polar orthorhombic (Pca21) HfO2 with Ca on 3.12% of the cation sites and Ta on 6.25% of the cation sites, stress-free, one quasi-random Hf29Ta2CaO64 cell | r2SCAN+rVV10 | mean BEC of Ta: 6.19 e | mean BEC of Hf: 5.22 e | mean BEC of Ca: 2.57 e | mean BEC of O: -2.60 e